Within r2SCAN, the S impurity in the coherent twin boundary (Σ3 [1-10](111) symmetric tilt) of FCC Rh (1.33 solute atoms per nm²) (remark: this method missed its lab check) is found to have a segregation energy from its most stable site in bulk Rh (negative if bound) (most stable site) of -0.08 eV.